Relaxed structures from a DFT study of these cases:
- bis(acetylacetonato)dicarbonylruthenium adsorbed on hydroxylated monoclinic ZrO2(-111), with 4.5 bridging OH per nm²
- the reaction Ru(acac)2(CO)2 → Ru(acac)(CO)2* + acac* (Ru(acac)2(CO)2 = bis(acetylacetonato)dicarbonylruthenium) on hydroxylated monoclinic ZrO2(-111), with 4.5 bridging OH per nm²
- the reaction Ru(acac)2(CO)2 → RuC12H14O6* (in which its C bonds to the surface's O; Ru(acac)2(CO)2 = bis(acetylacetonato)dicarbonylruthenium) on hydroxylated monoclinic ZrO2(-111), with 4.5 bridging OH per nm²
- the reaction Ru(acac)2(CO)2 → Ru(acac)2(CO)* + CO (Ru(acac)2(CO)2 = bis(acetylacetonato)dicarbonylruthenium) on hydroxylated monoclinic ZrO2(-111), with 4.5 bridging OH per nm²

They can include metastable forms and reference structures, such as a clean host or a free molecule. Learned potentials proposed many of the starting structures, and made any amorphous part.

A slab (C11H26O83RuZr36), relaxed in r2SCAN+rVV10 with the first 45 atoms held:
157
Lattice="11.9703 0 0 -4.9808 11.1149 0 0 0 32.5" pbc="T T F"
H 0.136 2.003 6.001
H 6.455 5.707 6.001
H 0.808 9.414 6
H 7.439 2.71 6.131
H 1.79 6.416 6.131
H -3.862 10.115 6.135
O -0.314 2.757 6.399
O 6.005 6.461 6.4
O 0.357 10.167 6.4
O 7.946 3.331 6.665
O 2.297 7.037 6.664
O -3.355 10.739 6.665
O 10.665 0.424 7.316
O 5.014 4.129 7.315
O -0.636 7.834 7.316
O 4.15 0.677 7.63
O 8.146 0.699 7.563
Zr 9.684 2.355 7.648
O -1.501 4.382 7.631
O 2.496 4.404 7.561
Zr 4.033 6.059 7.648
O -3.154 8.109 7.562
O 4.819 8.087 7.63
Zr -1.617 9.764 7.648
Zr 3.741 2.632 8.046
Zr -1.91 6.337 8.046
Zr 4.411 10.042 8.046
Zr 6.226 0.108 8.101
Zr 0.575 3.813 8.1
Zr 6.894 7.518 8.101
O 1.75 2.014 8.175
O 8.07 5.719 8.178
O 2.42 9.424 8.178
Zr 0.501 0.4 8.405
Zr 6.821 4.106 8.405
Zr 1.17 7.811 8.405
O 5.89 2.14 8.743
O 0.24 5.845 8.743
O 6.559 9.55 8.743
O -0.659 2.231 9.026
O 5.661 5.936 9.027
O 0.01 9.641 9.027
O 8.57 3.07 9.241
O 2.919 6.775 9.241
O -2.731 10.48 9.24
O 3.799 3.007 9.989
O -1.852 6.721 9.984
O 4.464 10.424 9.993
O 6.689 0.196 10.324
O 1.034 3.899 10.313
O 7.35 7.611 10.319
O 0.242 0.315 10.546
O 6.561 4.017 10.546
O 0.91 7.725 10.544
Zr 5.566 2.029 10.846
Zr -0.089 5.735 10.846
Zr 6.217 9.449 10.859
O 4.247 0.464 11.014
O -1.407 4.172 11.006
O 4.913 7.873 11.02
Zr -0.285 2.342 11.163
Zr 6.038 6.045 11.165
Zr 0.391 9.748 11.158
Zr 8.619 3.56 11.262
Zr 2.967 7.255 11.262
Zr -2.679 10.967 11.262
O 9.743 1.732 11.42
O 4.09 5.427 11.408
O -1.557 9.139 11.42
Zr 8.438 0.155 11.607
Zr 2.777 3.867 11.582
Zr -2.875 7.566 11.575
O 1.773 1.875 11.877
O 8.094 5.585 11.877
O 2.448 9.279 11.885
O 7.307 1.994 12.123
O 1.647 5.695 12.107
O -3.995 9.406 12.115
O 4.548 2.884 12.445
O -1.113 6.595 12.437
O 5.207 10.299 12.461
O -0.214 2.865 13.189
O 6.083 6.512 13.191
O 0.445 10.245 13.187
O 8.984 3.685 13.396
O 3.331 7.337 13.393
O -2.313 11.069 13.41
O 8.082 0.036 13.713
O 2.452 3.754 13.681
O -3.204 7.459 13.676
Zr 1.505 1.799 14.005
Zr 7.833 5.493 14.027
Zr 2.21 9.168 14.018
O 0.266 0.171 14.252
Zr 7.774 2.091 14.322
O 6.588 3.881 14.299
Zr 2.098 5.78 14.339
O 0.926 7.594 14.266
Zr -3.557 9.485 14.293
Zr 4.593 3.254 14.387
Zr -1.066 6.978 14.38
Zr 5.258 10.674 14.441
O 9.827 1.546 14.723
Zr -1.351 3.561 14.779
O 0.163 5.212 14.813
O 4.187 5.205 14.817
Zr 4.969 7.232 14.784
O -1.488 8.941 14.832
O 6.506 8.873 14.783
Zr -0.635 10.943 14.756
O 5.839 1.48 14.863
O 3.309 1.743 15.11
O -2.34 5.482 15.126
O 3.986 9.134 15.101
O 0.394 2.6 15.727
O 6.721 6.313 15.762
O 1.078 9.966 15.762
O 8.68 3.131 16.043
O 2.978 6.828 16.038
H 2.148 0.488 16.141
O -2.689 10.649 16.067
H 7.239 6.985 16.234
H 1.589 10.623 16.248
H 8.227 3.886 16.435
H 2.526 7.586 16.426
H 0.438 2.132 16.572
O 5.653 10.77 16.897
H 2.282 3.495 17.274
C 6.713 10.515 17.339
H 9.142 5.822 17.505
O -3.627 8.186 17.672
Ru -3.589 10.237 17.936
O 1.697 1.153 18.109
C 2.862 3.184 18.146
H 3.87 3.593 18.081
H 7.512 5.505 18.094
C 2.856 1.686 18.242
C 8.48 5.939 18.364
H 0.895 9.434 18.367
C 4.059 1.008 18.472
H 4.942 1.625 18.571
O -1.653 9.86 18.565
C 8.293 7.396 18.678
C -0.749 10.742 18.674
H 2.371 3.606 19.026
C 0.605 10.222 19.063
H 1.365 11.002 19.079
H 8.872 5.395 19.222
O -4.097 10.131 19.892
C 8.055 7.755 20.009
H 0.538 9.771 20.056
C 7.843 9.034 20.532
H 8.031 6.939 20.718
C 7.558 9.19 21.999
H 6.602 9.701 22.126
H -3.648 9.828 22.447
H 7.531 8.236 22.52

A slab (C11H26O83RuZr36), relaxed in r2SCAN+rVV10 with the first 45 atoms held:
157
Lattice="11.9703 0 0 -4.9808 11.1149 0 0 0 32.5" pbc="T T F"
H 0.136 2.003 6.001
H 6.455 5.707 6.001
H 0.808 9.414 6
H 7.439 2.71 6.131
H 1.79 6.416 6.131
H -3.862 10.115 6.135
O -0.314 2.757 6.399
O 6.005 6.461 6.4
O 0.357 10.167 6.4
O 7.946 3.331 6.665
O 2.297 7.037 6.664
O -3.355 10.739 6.665
O 10.665 0.424 7.316
O 5.014 4.129 7.315
O -0.636 7.834 7.316
O 4.15 0.677 7.63
O 8.146 0.699 7.563
Zr 9.684 2.355 7.648
O -1.501 4.382 7.631
O 2.496 4.404 7.561
Zr 4.033 6.059 7.648
O -3.154 8.109 7.562
O 4.819 8.087 7.63
Zr -1.617 9.764 7.648
Zr 3.741 2.632 8.046
Zr -1.91 6.337 8.046
Zr 4.411 10.042 8.046
Zr 6.226 0.108 8.101
Zr 0.575 3.813 8.1
Zr 6.894 7.518 8.101
O 1.75 2.014 8.175
O 8.07 5.719 8.178
O 2.42 9.424 8.178
Zr 0.501 0.4 8.405
Zr 6.821 4.106 8.405
Zr 1.17 7.811 8.405
O 5.89 2.14 8.743
O 0.24 5.845 8.743
O 6.559 9.55 8.743
O -0.659 2.231 9.026
O 5.661 5.936 9.027
O 0.01 9.641 9.027
O 8.57 3.07 9.241
O 2.919 6.775 9.241
O -2.731 10.48 9.24
O 3.788 2.995 9.991
O -1.848 6.714 9.996
O 4.462 10.411 9.985
O 6.678 0.196 10.313
O 1.032 3.896 10.33
O 7.356 7.596 10.314
O 0.249 0.315 10.541
O 6.56 4.015 10.543
O 0.91 7.723 10.545
Zr 5.561 2.029 10.843
Zr 6.231 9.435 10.838
Zr -0.1 5.746 10.877
O 4.244 0.464 11.049
O -1.4 4.174 11.042
O 4.921 7.876 11.044
Zr -0.279 2.333 11.168
Zr 6.041 6.036 11.167
Zr 0.397 9.743 11.161
Zr 8.618 3.554 11.256
Zr 2.97 7.256 11.255
Zr -2.681 10.959 11.273
O 9.735 1.734 11.391
O 4.08 5.425 11.396
O -1.557 9.145 11.435
Zr 8.428 0.163 11.579
Zr 2.77 3.857 11.59
Zr -2.857 7.556 11.59
O 1.777 1.853 11.91
O 8.105 5.573 11.883
O 2.46 9.279 11.87
O 7.303 1.994 12.109
O 1.653 5.701 12.12
O -4.005 9.395 12.096
O 4.547 2.905 12.433
O 5.252 10.373 12.418
O -1.089 6.633 12.488
O -0.24 2.76 13.199
O 6.07 6.445 13.185
O 0.475 10.231 13.179
O 8.975 3.645 13.397
O 3.312 7.358 13.4
O -2.396 11.058 13.484
O 8.104 0.03 13.674
O 2.421 3.729 13.692
O -3.2 7.438 13.684
Zr 7.822 5.469 14.031
Zr 2.203 9.174 14.03
Zr 1.499 1.77 14.065
Zr 7.791 2.074 14.329
O 6.591 3.865 14.346
Zr 2.094 5.776 14.317
Zr -3.59 9.419 14.302
Zr 4.587 3.252 14.371
O 0.918 7.583 14.354
Zr 5.239 10.64 14.371
Zr -1.091 7.014 14.487
O 0.297 0.129 14.61
O 6.373 8.829 14.58
O 5.844 1.467 14.746
O 0.145 5.167 14.727
O 9.834 1.502 14.798
Zr -1.362 3.563 14.768
O 4.169 5.197 14.772
Zr 4.956 7.229 14.769
O -1.539 9.054 14.846
Zr -0.594 10.982 14.755
O 3.323 1.737 15.108
O -2.347 5.47 15.12
O 3.971 9.166 15.145
O 6.734 6.343 15.748
O 1.12 9.99 15.723
O 0.326 2.613 15.798
O 8.687 3.133 16.046
O 3.013 6.806 16.043
H 7.316 7.014 16.142
H 0.034 1.796 16.221
H 8.244 3.896 16.436
O -3.648 8.859 16.374
H 0.795 9.362 16.379
H 2.594 7.571 16.453
H 0.382 5.325 16.75
H 7.466 9.077 16.759
H 5.562 1.498 16.881
O -1.271 10.8 16.989
O -0.898 7.576 17.105
C 3.728 0.756 17.744
C 5.01 1.519 17.819
C 0.249 5.603 17.793
Ru -2.253 9.041 17.907
C -0.076 7.05 17.959
H 4.854 2.545 18.15
H -0.623 5.043 18.156
H 1.118 5.308 18.376
C 2.659 1.185 18.502
H 5.636 1.016 18.565
H -0.045 1.973 18.604
O -3.655 10.339 18.61
C 1.475 0.473 18.76
C -2.983 7.686 18.831
H 2.735 2.172 18.939
C 0.498 7.714 19.045
C 0.293 1.214 19.314
O 8.536 6.803 19.431
O -0.958 9.557 19.391
H 11.452 0.525 19.534
H 1.306 7.188 19.535
C 0.115 8.928 19.635
H 0.578 1.743 20.226
H 1.421 10.463 20.305
C 0.982 9.542 20.696
H 1.788 8.879 21.004
H 0.371 9.816 21.556

A slab (C12H26O84RuZr36), relaxed in r2SCAN+rVV10 with the first 45 atoms held:
159
Lattice="11.9703 0 0 -4.9808 11.1149 0 0 0 32.5" pbc="T T F"
H 0.136 2.003 6.001
H 6.455 5.707 6.001
H 0.808 9.414 6
H 7.439 2.711 6.131
H 1.79 6.416 6.131
H -3.862 10.115 6.135
O -0.314 2.757 6.399
O 6.005 6.461 6.4
O 0.357 10.167 6.4
O 7.946 3.331 6.665
O 2.297 7.037 6.664
O -3.355 10.739 6.665
O 10.665 0.424 7.316
O 5.014 4.129 7.315
O -0.636 7.834 7.316
O 4.149 0.677 7.63
O 8.146 0.699 7.563
Zr 9.684 2.355 7.648
O -1.501 4.382 7.631
O 2.496 4.404 7.561
Zr 4.033 6.059 7.648
O -3.155 8.109 7.562
O 4.819 8.087 7.63
Zr -1.617 9.764 7.648
Zr 3.741 2.632 8.046
Zr -1.91 6.337 8.046
Zr 4.411 10.042 8.046
Zr 6.226 0.108 8.101
Zr 0.575 3.813 8.1
Zr 6.894 7.518 8.101
O 1.751 2.014 8.175
O 8.07 5.719 8.178
O 2.42 9.424 8.178
Zr 0.501 0.4 8.405
Zr 6.821 4.106 8.405
Zr 1.17 7.811 8.405
O 5.89 2.14 8.743
O 0.24 5.845 8.743
O 6.559 9.55 8.743
O -0.659 2.231 9.026
O 5.661 5.936 9.027
O 0.01 9.641 9.027
O 8.57 3.07 9.241
O 2.919 6.775 9.241
O -2.731 10.48 9.241
O 3.794 3.003 9.99
O -1.843 6.726 9.99
O 4.464 10.433 9.984
O 6.687 0.198 10.319
O 1.038 3.899 10.321
O 7.349 7.6 10.313
O 0.246 0.322 10.545
O 6.564 4.019 10.545
O 0.91 7.721 10.544
Zr 5.566 2.029 10.843
Zr -0.088 5.736 10.859
Zr 6.211 9.45 10.859
O 4.247 0.466 11.025
O -1.406 4.179 11.002
O 4.912 7.866 11.02
Zr 0.398 9.749 11.149
Zr -0.277 2.339 11.176
Zr 6.039 6.044 11.162
Zr 8.624 3.565 11.252
Zr 2.969 7.248 11.258
Zr -2.68 10.97 11.267
O 9.748 1.739 11.425
O 4.084 5.423 11.405
O -1.548 9.145 11.44
Zr 8.449 0.153 11.601
Zr 2.77 3.858 11.593
Zr -2.869 7.568 11.568
O 1.784 1.864 11.903
O 8.103 5.593 11.876
O 2.45 9.276 11.87
O 7.313 1.998 12.115
O 1.646 5.694 12.126
O -3.991 9.401 12.068
O 4.546 2.895 12.436
O 5.182 10.284 12.443
O -1.09 6.612 12.469
O -0.199 2.901 13.176
O 6.087 6.488 13.189
O 0.468 10.252 13.176
O 8.976 3.699 13.387
O 3.313 7.341 13.397
O -2.32 11.062 13.46
O 8.092 0.034 13.714
O 2.439 3.739 13.703
O -3.177 7.479 13.679
Zr 7.829 5.493 14.022
Zr 2.228 9.172 14.005
O 0.219 0.187 14.125
Zr 1.506 1.775 14.051
Zr 7.786 2.102 14.297
O 6.589 3.886 14.319
Zr 2.103 5.776 14.349
Zr -3.595 9.475 14.261
Zr 4.585 3.255 14.373
Zr -1.069 7.007 14.42
O 0.925 7.599 14.351
Zr 5.243 10.685 14.456
O 9.821 1.573 14.699
Zr -1.345 3.589 14.75
O 6.463 8.841 14.677
Zr -0.579 10.993 14.736
O 5.841 1.477 14.761
O 0.162 5.203 14.833
O 4.181 5.205 14.784
Zr 4.971 7.242 14.773
O -1.53 9.035 14.948
O 3.327 1.731 15.117
O -2.344 5.504 15.113
O 3.976 9.123 15.113
O 1.133 9.989 15.727
O 0.293 2.519 15.773
O 6.711 6.302 15.775
O 8.674 3.147 16.042
O 3.031 6.807 16.057
H -0.043 1.734 16.23
O -3.455 10.338 16.217
H 7.197 6.944 16.307
H 0.808 9.301 16.316
H 8.225 3.909 16.427
H 2.619 7.583 16.451
H -4.381 10.516 16.496
O 5.824 10.751 16.701
H 3.138 10.686 16.926
H 6.227 1.056 17.107
O -1.107 7.423 17.29
O 4.022 0.004 17.356
H 8.774 1.153 17.355
H 5.703 2.712 17.505
C -1.695 8.39 17.531
C 8.706 0.109 17.679
C 5.098 10.633 17.739
C 5.653 1.662 17.798
C 4.241 1.17 17.889
Ru -2.549 9.951 18.021
H 0.665 3.258 18.098
O 7.556 9.128 18.29
O 1.4 0.567 18.541
C 3.312 1.967 18.538
H 8.183 0.046 18.632
C 1.941 1.702 18.698
H 6.097 1.588 18.796
H 3.657 2.947 18.839
C 1.015 2.826 19.042
C 5.506 10.035 18.951
C 6.746 9.463 19.225
H 0.152 2.448 19.587
H 1.519 3.609 19.606
C -1.808 9.761 19.71
H 4.811 10.111 19.776
H 7.786 8.339 20.723
C 7.146 9.219 20.651
O -1.339 9.649 20.754
H -4.258 10.079 21.02
H 6.275 9.099 21.293

A slab (H12O78Zr36), relaxed in r2SCAN+rVV10 with the first 45 atoms held:
126
Lattice="11.9703 0 0 -4.9808 11.1149 0 0 0 32.5" pbc="T T F"
H 0.136 2.003 6.001
H 6.455 5.707 6.001
H 0.808 9.414 6
H 7.439 2.711 6.131
H 1.79 6.416 6.131
H -3.862 10.115 6.135
O -0.314 2.757 6.399
O 6.005 6.461 6.4
O 0.357 10.167 6.4
O 7.946 3.331 6.665
O 2.297 7.037 6.664
O -3.355 10.739 6.665
O 10.665 0.424 7.316
O 5.014 4.129 7.315
O -0.636 7.834 7.316
O 4.149 0.677 7.63
O 8.146 0.699 7.563
Zr 9.684 2.355 7.648
O -1.501 4.382 7.631
O 2.496 4.404 7.561
Zr 4.033 6.059 7.648
O -3.155 8.109 7.562
O 4.819 8.087 7.63
Zr -1.617 9.764 7.648
Zr 3.741 2.632 8.046
Zr -1.91 6.337 8.046
Zr 4.411 10.042 8.046
Zr 6.226 0.108 8.101
Zr 0.575 3.813 8.1
Zr 6.894 7.518 8.101
O 1.751 2.014 8.175
O 8.07 5.719 8.178
O 2.42 9.424 8.178
Zr 0.501 0.4 8.405
Zr 6.821 4.106 8.405
Zr 1.17 7.811 8.405
O 5.89 2.14 8.743
O 0.24 5.845 8.743
O 6.559 9.55 8.743
O -0.659 2.231 9.026
O 5.661 5.936 9.027
O 0.01 9.641 9.027
O 8.57 3.07 9.241
O 2.919 6.775 9.241
O -2.731 10.48 9.241
O 3.794 3.01 9.988
O -1.855 6.716 9.988
O 4.465 10.417 9.991
O 6.686 0.193 10.318
O 1.035 3.9 10.317
O 7.354 7.606 10.32
O 0.243 0.314 10.544
O 6.561 4.018 10.546
O 0.912 7.725 10.546
Zr 5.562 2.029 10.845
Zr -0.088 5.734 10.842
Zr 6.232 9.44 10.845
O 4.246 0.465 11.018
O -1.404 4.17 11.019
O 4.917 7.874 11.025
Zr -0.283 2.339 11.169
Zr 6.036 6.042 11.171
Zr 0.387 9.749 11.168
Zr 8.618 3.552 11.264
Zr 2.968 7.259 11.266
Zr -2.683 10.967 11.264
O 9.741 1.724 11.415
O 4.089 5.431 11.415
O -1.562 9.139 11.417
Zr 8.425 0.158 11.589
Zr 2.773 3.865 11.587
Zr -2.878 7.572 11.586
O 1.775 1.872 11.889
O 8.098 5.575 11.886
O 2.448 9.28 11.89
O 7.303 1.99 12.115
O 1.648 5.701 12.119
O -4.001 9.409 12.122
O 4.54 2.89 12.435
O -1.101 6.605 12.43
O 5.225 10.305 12.442
O -0.225 2.824 13.191
O 6.091 6.523 13.197
O 0.449 10.234 13.189
O 8.991 3.648 13.401
O 3.318 7.359 13.406
O -2.321 11.07 13.405
O 8.098 0.038 13.691
O 2.439 3.748 13.688
O -3.209 7.454 13.684
Zr 1.522 1.792 14.033
Zr 7.839 5.477 14.027
Zr 2.193 9.193 14.032
Zr 7.769 2.069 14.348
O 6.594 3.868 14.288
Zr 2.118 5.778 14.346
Zr -3.519 9.49 14.343
O 0.284 0.171 14.358
Zr 4.599 3.252 14.375
Zr -1.057 6.948 14.369
O 0.948 7.577 14.373
Zr 5.273 10.652 14.384
O 5.831 1.468 14.804
O 9.843 1.492 14.818
Zr -1.349 3.555 14.78
O 0.168 5.168 14.792
O 4.19 5.211 14.77
Zr 4.973 7.235 14.791
O -1.46 8.906 14.8
Zr -0.669 10.971 14.778
O 6.522 8.886 14.868
O 3.322 1.766 15.115
O -2.339 5.478 15.124
O 4.001 9.155 15.108
O 0.345 2.569 15.774
O 6.709 6.261 15.767
O 1.02 9.977 15.772
O 8.672 3.136 16.036
O 3.068 6.821 16.054
O -2.572 10.541 16.056
H 0.018 1.801 16.255
H 7.218 6.885 16.294
H 0.688 9.209 16.25
H 8.22 3.887 16.437
H 2.014 0.202 16.466
H 2.667 7.593 16.467

A slab (C12H26O84RuZr36), relaxed in r2SCAN+rVV10 with the first 45 atoms held:
159
Lattice="11.9703 0 0 -4.9808 11.1149 0 0 0 32.5" pbc="T T F"
H 0.136 2.003 6.001
H 6.455 5.707 6.001
H 0.808 9.414 6
H 7.439 2.71 6.131
H 1.79 6.416 6.131
H -3.862 10.115 6.135
O -0.314 2.757 6.399
O 6.005 6.461 6.4
O 0.357 10.167 6.4
O 7.946 3.331 6.665
O 2.297 7.037 6.664
O -3.355 10.739 6.665
O 10.665 0.424 7.316
O 5.014 4.129 7.315
O -0.636 7.834 7.316
O 4.15 0.677 7.63
O 8.146 0.699 7.563
Zr 9.684 2.355 7.648
O -1.501 4.382 7.631
O 2.496 4.404 7.561
Zr 4.033 6.059 7.648
O -3.154 8.109 7.562
O 4.819 8.087 7.63
Zr -1.617 9.764 7.648
Zr 3.741 2.632 8.046
Zr -1.91 6.337 8.046
Zr 4.411 10.042 8.046
Zr 6.226 0.108 8.101
Zr 0.575 3.813 8.1
Zr 6.894 7.518 8.101
O 1.75 2.014 8.175
O 8.07 5.719 8.178
O 2.42 9.424 8.178
Zr 0.501 0.4 8.405
Zr 6.821 4.106 8.405
Zr 1.17 7.811 8.405
O 5.89 2.14 8.743
O 0.24 5.845 8.743
O 6.559 9.55 8.743
O -0.659 2.231 9.026
O 5.661 5.936 9.027
O 0.01 9.641 9.027
O 8.57 3.07 9.241
O 2.919 6.775 9.241
O -2.731 10.48 9.241
O 3.804 3.013 9.986
O -1.842 6.779 9.958
O 4.47 10.428 10.011
O 6.7 0.189 10.334
O 1.031 3.887 10.3
O 7.339 7.631 10.305
O 0.246 0.322 10.541
O 6.556 4.009 10.543
O 0.919 7.734 10.545
Zr 5.563 2.018 10.848
Zr -0.094 5.738 10.832
Zr 6.226 9.462 10.872
O 4.255 0.456 11.012
O -1.412 4.163 10.955
O 4.912 7.886 11.027
Zr -0.289 2.335 11.148
Zr 6.035 6.048 11.13
Zr 8.623 3.553 11.235
Zr 0.418 9.74 11.212
Zr 2.955 7.275 11.283
Zr -2.673 10.972 11.264
O 9.735 1.724 11.425
O 4.107 5.437 11.451
Zr -2.893 7.602 11.545
O -1.534 9.145 11.477
Zr 8.427 0.127 11.638
Zr 2.768 3.871 11.566
O 8.091 5.607 11.817
O 1.777 1.875 11.896
O 2.488 9.287 11.923
O 7.307 1.976 12.131
O 1.654 5.678 12.06
O -3.985 9.442 12.12
O 4.525 2.872 12.442
O -1.247 6.491 12.368
O 5.261 10.334 12.525
O -0.216 2.85 13.158
O 6.152 6.59 13.159
O 0.53 10.352 13.202
O 8.997 3.707 13.347
O 2.703 0.006 13.428
O 3.365 7.354 13.43
O 2.456 3.816 13.669
O -3.165 7.528 13.685
O 0.831 7.623 13.681
O 8.119 0.03 13.791
Zr 1.51 1.833 14.033
Zr 7.907 5.499 13.952
O 6.568 3.934 14.14
Zr 2.15 9.117 14.144
Zr 7.741 2.13 14.296
Zr 2.007 5.828 14.327
Zr -1.064 7.023 14.261
Zr 4.579 3.355 14.354
Zr -3.3 9.551 14.42
O 0.326 0.174 14.476
Zr 5.25 10.819 14.468
O 9.834 1.64 14.714
Zr -1.355 3.635 14.716
O 0.096 5.269 14.67
Zr 5.003 7.128 14.698
O 6.548 8.872 14.793
O -1.35 8.975 14.774
Zr -0.571 11.11 14.772
O 5.828 1.599 14.87
O 4.132 5.328 14.869
O 3.325 1.888 15.102
O -2.331 5.517 15.092
O 4.106 9.111 15.2
O 0.402 2.755 15.696
O 6.824 6.173 15.677
O 2.011 7.455 15.752
O 1.052 10.065 15.777
O 8.576 3.22 15.974
H 0.935 3.498 16.054
O -2.273 10.696 16.084
H 7.409 6.691 16.242
C 6.696 8.827 16.161
H 8.1 3.977 16.335
H 0.868 9.331 16.376
H 2.242 0.33 16.47
O 2.102 4.767 16.512
H 2.552 7.416 16.549
O 7.904 8.776 16.494
O 5.204 11.011 16.945
O 4.444 6.966 17.058
Ru 5.004 8.985 17.149
H -0.975 2.201 17.282
C 2.827 4.302 17.428
H 2.655 2.196 17.578
C 9.577 0.697 17.782
C 4.8 5.949 17.787
C 4.096 4.757 17.885
O 3.054 9.251 17.966
C 10.339 1.935 18.107
C 2.32 3.071 18.145
H 1.232 3.058 18.157
H 6.75 6.741 18.229
C 8.376 0.442 18.411
H 9.686 2.761 18.378
C 2.636 10.361 18.384
H 0.633 11.106 18.366
H 4.538 4.08 18.606
C 6.006 6.083 18.668
C 5.908 9.042 18.73
H 6.446 5.107 18.865
H 0.789 9.418 18.914
C 1.243 10.407 18.943
H 7.961 1.261 18.984
H 10.98 1.696 18.964
H 2.707 2.993 19.159
H 5.712 6.518 19.627
O 6.505 9.166 19.711
H 1.264 10.765 19.975
